AlPt4Ge3 [Pm, #6] by HSE (remark: doubtful: the cell and its end members may not have kept one structure) → mixing energy relative to PtGe and PtAl in the Pnma structure -29.72 meV/atom